DFT results

r2SCAN+rVV10 run on polar orthorhombic (Pca21) HfO2 with Be on 3.12% of the cation sites and compensating vacancies on 1.56% of the O sites, +2% biaxial strain relative to the polar phase's (111) plane, lowest-energy orientation for this phase, one Hf31BeO63 SQS cell finished: mean Bader charge of Be = 1.76 e, mean Bader charge of Hf = 2.73 e, mean Bader charge of O = -1.37 e